First-principles data

When the reaction Si-O + H2S → Si-SH + H-O of one molecule with one Si-O bond in amorphous SiO2 (at one 1.64 Å bond picked for a low transition state, with the attacked Si bonded to 4 O, and the leaving O to 2 Si at an angle of 128° to the bond) is calculated with r²SCAN+rVV10 (remark: barely checked against measurements; a learned potential made the glass; probably about 0.2 eV too low, to judge by coupled cluster on molecules), the transition-state energy (relative to the free gas and the empty glass) is 1.00 eV and the activation barrier (from the molecule's lowest state beside the bond) is 1.41 eV.

We ran r2SCAN on diffusion of the interstitial H in bulk diamond-cubic Si (charge -1) (remark: not checked against measurements; no finite-size charge correction) and found that its migration barrier is 0.42 eV.

When the (40-41) twin interface in TaN (WC type) is calculated with RPBE (remark: not checked against measurements; a lower structure may exist), the work of separation is 2.80 J/m².

We ran r2SCAN on the Si-H pair (Si_{Ga}–H_{i}) in wurtzite GaN (P63mc) (in its lowest form at each charge) (remark: not checked against measurements) and found that its lowest principal value of the elastic dipole (positive if it expands the crystal) (charge 0) is -5.8 eV, its middle principal value of the elastic dipole (positive if it expands the crystal) (charge 0) is -2.8 eV and its highest principal value of the elastic dipole (positive if it expands the crystal) (charge 0) is -0.6 eV.

When the gas-phase dissociation TaCl4(NH2)⁻ → TaCl3(NH2)⁻ + Cl is calculated with ωB97M-V//ωB97X-D3(BJ) (remark: not checked against measurements; spin-contaminated), the dissociation energy at 0 K is 4.71 eV.

When the gas-phase dissociative ionization e⁻ + GeF4(SMe2) → GeF3(SMe2) + F⁺ + 2 e⁻ is calculated with PBE0-D3(BJ)//ωB97X-D3(BJ) (remark: not checked against measurements), the thermochemical threshold energy at 0 K is 22.28 eV.

We ran PBEsol on Pca21-phase Hf0.5Zr0.5O2 doped with 6.25% La and 3.12% Ge (cation-site basis) and containing 1.56% compensating O vacancies (O-site basis) (stress-free, one quasi-random Zr15Hf14La2GeO63 cell, single domain, axis 1 the long one and 3 along the polarization as counted from fluorite) (remark: not checked against measurements) and found that its elastic constant C44 is 74 GPa, its elastic constant C55 is 67 GPa and its elastic constant C66 is 101 GPa.

We ran r²SCAN-D4//PBE0-D3(BJ) on the gas-phase reaction ZnHMe → ZnMe + H and found that its bond dissociation enthalpy at 298 K is 325.2 kJ/mol.

We ran ωB97X-D3(BJ) on the reactant complex of the gas-phase ligand exchange IrF6 + TiCl4 → IrClF5 + TiCl3F (quartet) and found that its Ir-F distance (bond that the reaction breaks) is 2.02 Å, its Ir-F Mayer bond order (bond that the reaction breaks) is 0.41, its Ti-Cl distance (bond that the reaction breaks) is 2.43 Å, its Ti-Cl Mayer bond order (bond that the reaction breaks) is 0.64, its Ir-Cl distance (bond that the reaction forms) is 3.95 Å and its Ir-Cl Mayer bond order (bond that the reaction forms) is 0.00.

We ran transition-state theory on r²SCAN+rVV10 on the reaction Mo(NtBu)2(NMe2)2 → Mo(NtBu)2(NMe2)* + NMe2* (Mo(NtBu)2(NMe2)2 = bis(tert-butylimido)bis(dimethylamido)molybdenum) at a full inhibitor layer of acetic acid (bound by AcOH → C2H3O2* + ½ H2; 7.4 per nm²), less one molecule per cell, on clean W(110) (1.48 nm² cell, gas at 10 Pa) (remark: not checked against measurements; from a constrained structure, not a true saddle; the final products' energy is unknown; the inhibitors move aside, over an unknown barrier; with estimated vibrations) and found that its log10 of the net rate per site in s⁻¹, ignoring competing reactions (150 °C) is -52.2, its log10 of the net rate per site in s⁻¹, ignoring competing reactions (250 °C) is -43.5 and its log10 of the net rate per site in s⁻¹, ignoring competing reactions (350 °C) is -37.5.

When the aqueous cleavage of the Si-N bond of Si(NH2)2(OH)-NHSiH3 (a cluster model of silicon nitride) by water (helped by acetic acid) (3 further explicit waters, etchant at 1 mol/L, associative path) is calculated with ωB97M-V/C-PCM//B3LYP-D4 (remark: this method missed its lab check; probably overstates the barrier, as another protonated group would leave first; ωB97M-V's Si-N barriers are far below those from measured etch rates), the Gibbs energy barrier at 25 °C (largest rise from the reactants or any minimum reached first) is 42.9 kJ/mol and the log10 of the Eyring rate per bond in s⁻¹ (25 °C, 1 mol/L of etchant) is 5.3.

We ran binary-encounter-Bethe (BEB) theory on Hartree-Fock orbitals with an ωB97M-V threshold on gaseous PH2F (name: fluorophosphine) (remark: not checked against measurements) and found that its total electron-impact ionization cross section at 12 eV is 0.191 Å², its total electron-impact ionization cross section at 15 eV is 0.650 Å², its total electron-impact ionization cross section at 20 eV is 1.54 Å², its total electron-impact ionization cross section at 30 eV is 3.08 Å², its total electron-impact ionization cross section at 50 eV is 4.40 Å² and its total electron-impact ionization cross section at 70 eV is 4.75 Å².

When out-diffusion of hydrogen at the stepped (321) surface of molybdenum (1.8 H atoms/nm², from its most stable site up to 2.15 Å deep to that on the surface, no tunneling) is calculated with BEEF-vdW + harmonic transition-state theory on rescaled rev-vdW-DF2 geometries and vibrations, the log10 of the rate constant in s⁻¹ (200 °C) is 12.4, the log10 of the rate constant in s⁻¹ (300 °C) is 12.5 and the log10 of the rate constant in s⁻¹ (400 °C) is 12.7.

We ran PBE0-D3(BJ)//ωB97X-D3(BJ) on the reaction of NbI5 with CH3OH to form Nb(CH3O)I4 and HI in the gas phase (remark: the same calculation in ωB97M-V missed its lab check on transition metals' reaction enthalpies) and found that its reaction enthalpy at 298 K is -38.7 kJ/mol.

When an O atom (bonded to 2 Ga and 1 Zn at 1.84 to 2.04 Å) in amorphous In-Ga-Zn oxide (In:Ga:Zn = 1:3:2) (defect-free, quenched sample 1) is calculated with r2SCAN (remark: such values missed their lab check; a learned potential made the glass), the quadrupole coupling C_Q of ¹⁷O is -5.26 MHz and the field-gradient asymmetry η is 0.83.

We ran HSE06 (relaxed in HSE06) on amorphous InGaZnO4 (quenching rate = 3 K/ps) with one O atom replaced by N (at an O site originally bonded to Zn at 1.99 Å, In at 2.03 Å, In at 2.05 Å) (remark: a learned potential made the glass; not checked against measurements, and a related check on crystals missed; one site in one model) and found that its reaction energy of filling the O vacancy (negative if favourable) (from ½N2, charge 0 when empty and -1 when filled, Fermi level at the conduction band minimum) is 1.02 eV and its reaction energy of filling the O vacancy (negative if favourable) (from ½N2, charge +2 when empty and -1 when filled, Fermi level at the conduction band minimum) is 0.09 eV.

When an In atom (bonded to 5 O at 2.04 to 2.18 Å) in amorphous In-Ga-Zn-O (In:Ga:Zn = 2:1:1) (defect-free, quenched sample 6) is calculated with r2SCAN (remark: such values missed their lab check, which had only other elements; a learned potential made the glass), the quadrupole coupling C_Q of ¹¹⁵In is 258 MHz and the field-gradient asymmetry η is 0.81.

We ran r2SCAN on non-polar orthorhombic (Pbcn) HfO2 with Sc on 6.25% of the cation sites and Ta on 6.25% of the cation sites (stress-free, one quasi-random Hf28Sc2Ta2O64 cell) (remark: not checked against measurements) and found that its shortest edge of the pseudocubic cell is 4.890 Å, its middle edge of the pseudocubic cell is 5.213 Å and its longest edge of the pseudocubic cell is 5.734 Å.

When anatase TiO2 with 2 Ti replaced by Te in a supercell of 8 formula units (one quasi-random cell, stress-free, space group P-1, the ideal anatase cell's axes a ≤ b) is calculated with PBEsol (remark: the same calculation in PBEsol on the r2SCAN+rVV10 structure missed its lab check), the optical permittivity along a is 5.48, the optical permittivity along b is 6.13 and the optical permittivity along c is 6.21.

We ran optB88-vdW//r²SCAN+rVV10 on the reaction Hf(NMe2)4 → Hf(NMe2)3* + NMe2* (Hf(NMe2)4 = tetrakis(dimethylamido)hafnium) at a full inhibitor layer of hexafluoroacetylacetone (enol) (bound by Hhfac → C5HO2F6* + ½ H2; 2.7 per nm²) on bare Cu(111) (1.48 nm² cell) (remark: not checked against measurements; from a constrained structure, not a true saddle; the inhibitors move aside, over an unknown barrier) and found that its transition-state energy (relative to the separated reactants) is 1.11 eV and its activation barrier (from the adsorbed state) is 1.93 eV.

When a Ga atom (neighbours O at 1.82, 1.82, 1.86 and 1.93 Å; nearest metal Ga at 2.82 Å; 3.41 Å from the defect) at an O vacancy (charge +1; the missing O was bonded to 2 Ga and 2 Zn; nearest metals Ga at 2.0 Å, Ga at 2.1 Å, Zn at 2.5 Å, Zn at 2.7 Å and Ga at 3.1 Å) in amorphous Ga-Zn oxide (Ga:Zn = 5:1) is calculated with LAK on r²SCAN geometries (remark: a learned potential made the glass; this form is never the stable one in HSE06), the net s spin on the atom (in its PAW sphere) is 0.004 electrons, the net p spin on the atom (in its PAW sphere) is 0.003 electrons and the net d spin on the atom (in its PAW sphere) is 0.000 electrons.

When the gas-phase dissociative electron attachment e⁻ + isoprene → CH3C(CH2)CHCH + H⁻ (parent molecule: 2-methyl-1,3-butadiene) is calculated with PBE0-D3(BJ)//ωB97X-D3(BJ) (remark: not checked against measurements), the thermochemical threshold energy at 0 K is 3.98 eV.

We ran CCSD(T)//ωB97X-D3(BJ) on the gas-phase dissociative electron attachment e⁻ + Se(iPr) → Se + iPr⁻ (remark: not checked against measurements) and found that its thermochemical threshold energy at 0 K is 2.75 eV.

When gaseous InF3(PMe3) (name: trifluoro(trimethylphosphine)indium) is calculated with r²SCAN-D4//ωB97X-D3(BJ) (remark: not checked against measurements), the vertical ionization energy is 9.96 eV, the adiabatic ionization energy (the cation is in loosely held pieces) is 8.75 eV, the adiabatic electron affinity is 1.11 eV and the anion vertical detachment energy is 2.47 eV.

When a Li-on-Al substitution (Li_{Al}) in B2 NiAl is calculated with PBEsol (remark: not checked against measurements), the change in formation energy at a hydrostatic volume change of -1.5% is -30 meV, the change in formation energy at a hydrostatic volume change of +1.5% is 24 meV, the change in formation energy at -2% biaxial strain in the (001) plane is -46 meV, the change in formation energy at +2% biaxial strain in the (001) plane is 8 meV, the change in formation energy at -1% strain under uniaxial stress along [100] is -5 meV and the change in formation energy at +1% strain under uniaxial stress along [100] is 3 meV.

When the gas-phase dissociative electron attachment e⁻ + PhNHMe → C7H8N⁻ (SMILES C[N]c1ccccc1) + H (parent molecule: N-methylaniline) is calculated with CCSD(T)//ωB97X-D3(BJ) (remark: not checked against measurements), the thermochemical threshold energy at 0 K is 2.17 eV.

When interstitial Si in zinc-blende GaP (F-43m) (charge +2, no free-carrier scattering, 1e20 defects/cm³) is calculated with PBEsol (partly with r²SCAN force constants) + T-matrix and Boltzmann transport (remark: the same calculation in r2SCAN missed its lab check on dopants that give free carriers; the defect's scattering is probably a little low; from a small supercell, whose images affect the defect strongly), the mean phonon-defect scattering rate from the force-constant change alone (0.5 THz) is 0.0040 ns⁻¹, the mean phonon-defect scattering rate from the force-constant change alone (1 THz) is 0.071 ns⁻¹, the mean phonon-defect scattering rate from the force-constant change alone (1.5 THz) is 0.71 ns⁻¹, the mean phonon-defect scattering rate from the force-constant change alone (2 THz) is 7.8 ns⁻¹ and the mean phonon-defect scattering rate from the force-constant change alone (3 THz) is 83 ns⁻¹.

When the etch step *Al + *NH2 + HI(g) → *Al-I + NH3(g) (HI turning NH2 into NH3) on AlN(0001) with 75% of the top-layer Al atoms terminated by NH2 and 25% by NH3 (1.00 nm² cell) is calculated with RPBE//r²SCAN+rVV10 (remark: not checked against measurements; a higher saddle may lie on the way; the polar slab has an unscreened field; the saddle covers only a later part of the step; the saddle may be that of another motion), the activation barrier (from the start of the path) is 0.32 eV and the transition-state energy (relative to the separated reactants) is 0.01 eV.

We ran binary-encounter-Bethe (BEB) theory on Hartree-Fock orbitals with an ωB97M-V threshold on gaseous IrMe3 (name: trimethyliridium) (remark: not checked against measurements; Hartree-Fock's electronic state may differ from DFT's) and found that its electron-impact ionization rate coefficient (Maxwellian electrons, kT = 2 eV) is 7.3e-16 m³/s, its electron-impact ionization rate coefficient (Maxwellian electrons, kT = 3 eV) is 4.6e-15 m³/s, its electron-impact ionization rate coefficient (Maxwellian electrons, kT = 5 eV) is 2.5e-14 m³/s and its electron-impact ionization rate coefficient (Maxwellian electrons, kT = 10 eV) is 1.2e-13 m³/s.

We ran r²SCAN-D4//rev-vdW-DF2 on gaseous Ga2(C2H4S2)2(Me)2 in the saturated vapor over solid Ga2(C2H4S2)2(Me)2 (C2H4S2 has SMILES [S-]CC[S-]) (molecular crystal, space group P-1, 1 formula unit per primitive cell) (remark: the same calculation in rev-vdW-DF2 missed its lab check on differences between like compounds; melting and decomposition are ignored; this method overstates metal-organics' vapor pressures, on average over tenfold; a free molecule has an imaginary mode) and found that its mole fraction (at the temperature where the vapor pressure is 1 Torr) is 0.94.

We ran ωB97M-V//ωB97X-D3(BJ) on O⁻ formation from gas-phase GaOBr⁻ by neutral loss of GaBr (remark: not checked against measurements; unsure, as CCSD(T) disagrees) and found that its dissociation energy at 0 K is 3.35 eV.

We ran r²SCAN + transition-state theory with r²SCAN vibrations on the Hf-Al compound HfAl (Cmcm) (stoichiometric crystal) (remark: this method missed its lab check on diffusion in compounds; a lower path may exist) and found that its Arrhenius activation energy at 300 °C of the net-transport (not tracer) diffusivity of Al (along b) is 4.89 eV, its log10 of the net-transport (not tracer) diffusivity of Al in cm²/s at 100 °C (along b) is -65.6, its log10 of the net-transport (not tracer) diffusivity of Al in cm²/s at 300 °C (along b) is -42.5, its log10 of the net-transport (not tracer) diffusivity of Al in cm²/s at 400 °C (along b) is -36.1, its prefactor of the net-transport (not tracer) diffusivity of Al (along b) is 3 cm²/s and its activation volume of the net-transport (not tracer) diffusivity of Al (along b) is 0.42 atomic volumes.